nickel tungstate (NiWO$_4$) in P2/c, Cu on the Ni site, 1/4 substitution
functional: mTASK
net spin moment of the cell: 6.999 μB
largest spin moment on one atom: 1.716 μB